Simulation summary

Cs$_{2}$HgZn$_{2}$Se$_{4}$ (space group C2/m, No. 12) by r²SCAN+rVV10 → electric field gradient (EFG) V$_{zz}$ at cesium nuclei 5.92 ×10²¹ V/m², (V$_{xx}$ − V$_{yy}$)/V$_{zz}$ at the Cs site 1, magnitude of e²qQ/h at the Cs site 0.491 MHz, frequency of the uppermost Cs NQR line 0.094 MHz, electric field gradient (EFG) V$_{zz}$ at zinc nuclei 2.45 ×10²¹ V/m², (V$_{xx}$ − V$_{yy}$)/V$_{zz}$ at the Zn site 0.95
Sr2Pt4GaSi3 (space group P-4m2) by DFT-r2SCAN → electric field gradient (EFG) V$_{zz}$ at strontium nuclei 2.45 ×10²¹ V/m², (V$_{xx}$ − V$_{yy}$)/V$_{zz}$ at the Sr site 0.06, magnitude of e²qQ/h at the Sr site 18.1 MHz, frequency of the uppermost Sr NQR line 3.01 MHz, electric field gradient (EFG) V$_{zz}$ at gallium nuclei -2.16 ×10²¹ V/m², (V$_{xx}$ − V$_{yy}$)/V$_{zz}$ at the Ga site 0.00
TlSn2(PO4)3 (space group R-3c) by DFT-r2SCAN → electric field gradient (EFG) V$_{zz}$ at thallium nuclei -13.1 ×10²¹ V/m², (V$_{xx}$ − V$_{yy}$)/V$_{zz}$ at the Tl site 0.00, electric field gradient (EFG) V$_{zz}$ at tin nuclei -1.51 ×10²¹ V/m², (V$_{xx}$ − V$_{yy}$)/V$_{zz}$ at the Sn site 0.00, electric field gradient (EFG) V$_{zz}$ at phosphorus nuclei -0.68 ×10²¹ V/m², (V$_{xx}$ − V$_{yy}$)/V$_{zz}$ at the P site 0.62
MnTaVO$_{6}$ (space group P$\bar{3}$1c, No. 163) by r²SCAN+U → electric field gradient (EFG) V$_{zz}$ at manganese nuclei 0.156 ×10²¹ V/m², (V$_{xx}$ − V$_{yy}$)/V$_{zz}$ at the Mn site 0.00, magnitude of e²qQ/h at the Mn site 1.25 MHz, frequency of the uppermost Mn NQR line 0.374 MHz, electric field gradient (EFG) V$_{zz}$ at tantalum nuclei 13.7 ×10²¹ V/m², (V$_{xx}$ − V$_{yy}$)/V$_{zz}$ at the Ta site 0.00
Pt$_{2}$AsTe (space group R3m, No. 160) by r²SCAN+rVV10 → electric field gradient (EFG) V$_{zz}$ at arsenic nuclei 10.1 ×10²¹ V/m², (V$_{xx}$ − V$_{yy}$)/V$_{zz}$ at the As site 0.00, magnitude of e²qQ/h at the As site 76.3 MHz, frequency of the uppermost As NQR line 38.2 MHz, electric field gradient (EFG) V$_{zz}$ at tellurium nuclei -15.9 ×10²¹ V/m², (V$_{xx}$ − V$_{yy}$)/V$_{zz}$ at the Te site 0.00
Na3N (space group P6/mmm) by DFT-r2SCAN → electric field gradient (EFG) V$_{zz}$ at nitrogen nuclei 1.31 ×10²¹ V/m², (V$_{xx}$ − V$_{yy}$)/V$_{zz}$ at the N site 0.00, magnitude of e²qQ/h at the N site 0.647 MHz, frequency of the uppermost N NQR line 0.485 MHz
PuOCl$_{2}$ (space group Immm, No. 71) by r²SCAN+rVV10 → electric field gradient (EFG) V$_{zz}$ at oxygen nuclei -3.52 ×10²¹ V/m², (V$_{xx}$ − V$_{yy}$)/V$_{zz}$ at the O site 0.83, magnitude of e²qQ/h at the O site 2.18 MHz, frequency of the uppermost O NQR line 0.594 MHz, electric field gradient (EFG) V$_{zz}$ at chlorine nuclei -6.85 ×10²¹ V/m², (V$_{xx}$ − V$_{yy}$)/V$_{zz}$ at the Cl site 0.35
NaSrBiSe$_{3}$ (space group P2$_{1}$/m, No. 11) by r²SCAN+rVV10 → electric field gradient (EFG) V$_{zz}$ at sodium nuclei 0.161 ×10²¹ V/m², (V$_{xx}$ − V$_{yy}$)/V$_{zz}$ at the Na site 0.43, magnitude of e²qQ/h at the Na site 0.404 MHz, frequency of the uppermost Na NQR line 0.208 MHz, electric field gradient (EFG) V$_{zz}$ at strontium nuclei -1.12 ×10²¹ V/m², (V$_{xx}$ − V$_{yy}$)/V$_{zz}$ at the Sr site 0.08
CaHfRuO$_{6}$ (space group P$\bar{3}$1c, No. 163) by DFT-r2SCAN → electric field gradient (EFG) V$_{zz}$ at oxygen nuclei 4.72 ×10²¹ V/m², (V$_{xx}$ − V$_{yy}$)/V$_{zz}$ at the O site 0.55, magnitude of e²qQ/h at the O site 2.92 MHz, frequency of the uppermost O NQR line 0.833 MHz
Y$_{2}$PtSn (space group P2$_{1}$/m, No. 11) by DFT-r2SCAN → electric field gradient (EFG) V$_{zz}$ at tin nuclei -5.61 ×10²¹ V/m², (V$_{xx}$ − V$_{yy}$)/V$_{zz}$ at the Sn site 0.63
filled skutterudite Fe₄UP₁₂ by DFT-r2SCAN → electric field gradient (EFG) V$_{zz}$ at iron nuclei 1.95 ×10²¹ V/m², (V$_{xx}$ − V$_{yy}$)/V$_{zz}$ at the Fe site 0.25, electric field gradient (EFG) V$_{zz}$ at phosphorus nuclei -6.17 ×10²¹ V/m², (V$_{xx}$ − V$_{yy}$)/V$_{zz}$ at the P site 0.45
FeSb3 (space group Im-3) by DFT-r2SCAN → electric field gradient (EFG) V$_{zz}$ at iron nuclei 6.41 ×10²¹ V/m², (V$_{xx}$ − V$_{yy}$)/V$_{zz}$ at the Fe site 0.00, electric field gradient (EFG) V$_{zz}$ at antimony nuclei -18.6 ×10²¹ V/m², (V$_{xx}$ − V$_{yy}$)/V$_{zz}$ at the Sb site 0.66, magnitude of e²qQ/h at the Sb site 244 MHz, frequency of the uppermost Sb NQR line 68.4 MHz
Ba$_{4}$ZrTi$_{3}$O$_{12}$ (space group I4mm, No. 107) by DFT-r2SCAN → electric field gradient (EFG) V$_{zz}$ at barium nuclei 2.67 ×10²¹ V/m², (V$_{xx}$ − V$_{yy}$)/V$_{zz}$ at the Ba site 0.75, magnitude of e²qQ/h at the Ba site 15.2 MHz, frequency of the uppermost Ba NQR line 8.30 MHz, electric field gradient (EFG) V$_{zz}$ at zirconium nuclei 2.35 ×10²¹ V/m², (V$_{xx}$ − V$_{yy}$)/V$_{zz}$ at the Zr site 0.00
Rb$_{3}$LiU$_{2}$Se$_{6}$ (space group C2/m, No. 12) by r²SCAN+rVV10 → electric field gradient (EFG) V$_{zz}$ at lithium nuclei 0.03 ×10²¹ V/m²
radium carbonate (space group Pnma, No. 62) by DFT-r2SCAN → electric field gradient (EFG) V$_{zz}$ at radium nuclei 6.42 ×10²¹ V/m², (V$_{xx}$ − V$_{yy}$)/V$_{zz}$ at the Ra site 0.41, electric field gradient (EFG) V$_{zz}$ at carbon nuclei 3.05 ×10²¹ V/m², (V$_{xx}$ − V$_{yy}$)/V$_{zz}$ at the C site 0.00
CsSb$_{4}$O$_{6}$Br (space group P6/mmm, No. 191) by r²SCAN+rVV10 → electric field gradient (EFG) V$_{zz}$ at bromine nuclei 0.178 ×10²¹ V/m², (V$_{xx}$ − V$_{yy}$)/V$_{zz}$ at the Br site 0.00, magnitude of e²qQ/h at the Br site 1.33 MHz, frequency of the uppermost Br NQR line 0.665 MHz
Ag$_{3}$TiS$_{4}$ (space group P$\bar{4}$3m, No. 215) by r²SCAN+rVV10 → electric field gradient (EFG) V$_{zz}$ at silver nuclei -4.71 ×10²¹ V/m², (V$_{xx}$ − V$_{yy}$)/V$_{zz}$ at the Ag site 0.00, electric field gradient (EFG) V$_{zz}$ at titanium nuclei 0.00 ×10²¹ V/m², electric field gradient (EFG) V$_{zz}$ at sulfur nuclei -7.45 ×10²¹ V/m², (V$_{xx}$ − V$_{yy}$)/V$_{zz}$ at the S site 0.00, magnitude of e²qQ/h at the S site 12.5 MHz
Sc$_{8}$Ru$_{2}$Au (space group Imm2, No. 44) by DFT-r2SCAN → electric field gradient (EFG) V$_{zz}$ at ruthenium nuclei 10.6 ×10²¹ V/m², (V$_{xx}$ − V$_{yy}$)/V$_{zz}$ at the Ru site 0.16, magnitude of e²qQ/h at the Ru site 118 MHz, frequency of the uppermost Ru NQR line 35.3 MHz
LaPt4Ge12 (space group Im-3) by DFT-r2SCAN → electric field gradient (EFG) V$_{zz}$ at lanthanum nuclei 0.00 ×10²¹ V/m², electric field gradient (EFG) V$_{zz}$ at germanium nuclei 5.87 ×10²¹ V/m², (V$_{xx}$ − V$_{yy}$)/V$_{zz}$ at the Ge site 0.15, magnitude of e²qQ/h at the Ge site 27.8 MHz, frequency of the uppermost Ge NQR line 4.63 MHz
Ac$_{2}$MnSnS$_{6}$ (space group P2$_{1}$/c, No. 14) by DFT-r2SCAN → electric field gradient (EFG) V$_{zz}$ at manganese nuclei 2.73 ×10²¹ V/m², (V$_{xx}$ − V$_{yy}$)/V$_{zz}$ at the Mn site 0.04, magnitude of e²qQ/h at the Mn site 21.8 MHz, frequency of the uppermost Mn NQR line 6.54 MHz, electric field gradient (EFG) V$_{zz}$ at actinium nuclei -12.0 ×10²¹ V/m², (V$_{xx}$ − V$_{yy}$)/V$_{zz}$ at the Ac site 0.51
Ni$_{8}$Sn$_{2}$Sb (space group Immm, No. 71) by DFT-r2SCAN → electric field gradient (EFG) V$_{zz}$ at tin nuclei -8.75 ×10²¹ V/m², (V$_{xx}$ − V$_{yy}$)/V$_{zz}$ at the Sn site 0.15, electric field gradient (EFG) V$_{zz}$ at antimony nuclei -5.87 ×10²¹ V/m², (V$_{xx}$ − V$_{yy}$)/V$_{zz}$ at the Sb site 0.35, magnitude of e²qQ/h at the Sb site 77.1 MHz, frequency of the uppermost Sb NQR line 22.6 MHz
Y3ZrAl8 (space group R3m) by DFT-r2SCAN → electric field gradient (EFG) V$_{zz}$ at zirconium nuclei 0.05 ×10²¹ V/m², (V$_{xx}$ − V$_{yy}$)/V$_{zz}$ at the Zr site 0.00, magnitude of e²qQ/h at the Zr site 0.196 MHz, frequency of the uppermost Zr NQR line 0.059 MHz
BaPd (space group Pnma, No. 62) by DFT-r2SCAN → electric field gradient (EFG) V$_{zz}$ at barium nuclei -7.91 ×10²¹ V/m², (V$_{xx}$ − V$_{yy}$)/V$_{zz}$ at the Ba site 0.45, magnitude of e²qQ/h at the Ba site 45.2 MHz, frequency of the uppermost Ba NQR line 23.3 MHz, electric field gradient (EFG) V$_{zz}$ at palladium nuclei 7.19 ×10²¹ V/m², (V$_{xx}$ − V$_{yy}$)/V$_{zz}$ at the Pd site 0.47
LiDySe$_{2}$ (space group R$\bar{3}$m, No. 166) by DFT-r2SCAN → electric field gradient (EFG) V$_{zz}$ at lithium nuclei 0.009 ×10²¹ V/m², (V$_{xx}$ − V$_{yy}$)/V$_{zz}$ at the Li site 0.00, magnitude of e²qQ/h at the Li site 0.0089 MHz, frequency of the uppermost Li NQR line 0.0045 MHz, electric field gradient (EFG) V$_{zz}$ at selenium nuclei -0.35 ×10²¹ V/m², (V$_{xx}$ − V$_{yy}$)/V$_{zz}$ at the Se site 0.00
Zr$_{3}$PdPt$_{2}$ZnIn$_{2}$ (space group Amm2, No. 38) by DFT-r2SCAN → electric field gradient (EFG) V$_{zz}$ at palladium nuclei 6.53 ×10²¹ V/m², (V$_{xx}$ − V$_{yy}$)/V$_{zz}$ at the Pd site 0.38, magnitude of e²qQ/h at the Pd site 104 MHz, frequency of the uppermost Pd NQR line 30.4 MHz, electric field gradient (EFG) V$_{zz}$ at zinc nuclei 1.35 ×10²¹ V/m², (V$_{xx}$ − V$_{yy}$)/V$_{zz}$ at the Zn site 0.64
La$_{2}$Rh$_{3}$Ir$_{2}$B$_{4}$ (space group Fmmm, No. 69) by DFT-r2SCAN → electric field gradient (EFG) V$_{zz}$ at lanthanum nuclei -20.9 ×10²¹ V/m², (V$_{xx}$ − V$_{yy}$)/V$_{zz}$ at the La site 0.82, magnitude of e²qQ/h at the La site 104 MHz, frequency of the uppermost La NQR line 20.7 MHz, electric field gradient (EFG) V$_{zz}$ at boron nuclei 0.44 ×10²¹ V/m², (V$_{xx}$ − V$_{yy}$)/V$_{zz}$ at the B site 0.46
Sr3MgTa2O9 (space group P-3m1) by DFT-r2SCAN → electric field gradient (EFG) V$_{zz}$ at magnesium nuclei -0.145 ×10²¹ V/m², (V$_{xx}$ − V$_{yy}$)/V$_{zz}$ at the Mg site 0.00, magnitude of e²qQ/h at the Mg site 0.695 MHz, frequency of the uppermost Mg NQR line 0.209 MHz, electric field gradient (EFG) V$_{zz}$ at tantalum nuclei 3.10 ×10²¹ V/m², (V$_{xx}$ − V$_{yy}$)/V$_{zz}$ at the Ta site 0.00
AgMg$_{2}$AlSe$_{4}$ (space group I$\bar{4}$2m, No. 121) by r²SCAN+rVV10 → electric field gradient (EFG) V$_{zz}$ at silver nuclei 4.24 ×10²¹ V/m², (V$_{xx}$ − V$_{yy}$)/V$_{zz}$ at the Ag site 0.00, electric field gradient (EFG) V$_{zz}$ at magnesium nuclei 0.183 ×10²¹ V/m², (V$_{xx}$ − V$_{yy}$)/V$_{zz}$ at the Mg site 0.00, magnitude of e²qQ/h at the Mg site 0.878 MHz, frequency of the uppermost Mg NQR line 0.263 MHz
ZrCuP (space group P$\bar{6}$m2, No. 187) by DFT-r2SCAN → electric field gradient (EFG) V$_{zz}$ at zirconium nuclei 1.11 ×10²¹ V/m², (V$_{xx}$ − V$_{yy}$)/V$_{zz}$ at the Zr site 0.00, magnitude of e²qQ/h at the Zr site 4.74 MHz, frequency of the uppermost Zr NQR line 1.42 MHz, electric field gradient (EFG) V$_{zz}$ at copper nuclei -2.21 ×10²¹ V/m², (V$_{xx}$ − V$_{yy}$)/V$_{zz}$ at the Cu site 0.00
HfTi$_{2}$C$_{3}$ (space group Immm, No. 71) by DFT-r2SCAN → electric field gradient (EFG) V$_{zz}$ at hafnium nuclei -4.62 ×10²¹ V/m², (V$_{xx}$ − V$_{yy}$)/V$_{zz}$ at the Hf site 0.48, magnitude of e²qQ/h at the Hf site 377 MHz, frequency of the uppermost Hf NQR line 78.8 MHz, electric field gradient (EFG) V$_{zz}$ at titanium nuclei 0.82 ×10²¹ V/m², (V$_{xx}$ − V$_{yy}$)/V$_{zz}$ at the Ti site 0.30
NaLiZnP$_{2}$O$_{7}$ (space group C222$_{1}$, No. 20) by DFT-r2SCAN → electric field gradient (EFG) V$_{zz}$ at phosphorus nuclei 5.81 ×10²¹ V/m², (V$_{xx}$ − V$_{yy}$)/V$_{zz}$ at the P site 0.38
C$_{11}$H$_{9}$ClN$_{4}$O$_{4}$ (space group P$\bar{1}$, No. 2) by r²SCAN+rVV10 → electric field gradient (EFG) V$_{zz}$ at chlorine nuclei 35.8 ×10²¹ V/m², (V$_{xx}$ − V$_{yy}$)/V$_{zz}$ at the Cl site 0.12, magnitude of e²qQ/h at the Cl site 70.7 MHz, frequency of the uppermost Cl NQR line 35.4 MHz